Calculated properties

a-Si3N4 with 4.3 NH2/nm² and 4.3 NH/nm², reaction [C6H4N3]* + Mo(CO)6 → [C6H4N3]Mo(CO)5* + CO at a full inhibitor layer of benzotriazole (bound by benzotriazole + NH2* → C6H4N3* + NH3; 3.4 per nm²), less one molecule per cell,, cell footprint 1.16 nm² by r2SCAN+rVV10 (remark: an unconfirmed saddle; one patch of a glass that a learned potential made; the slab has a lower form) => QTAIM charge of the reacting N atom at the transition state -0.65 e, QTAIM charge of the reacting Mo atom at the transition state 1.41 e, QTAIM charge of the reacting C atom at the transition state 1.19 e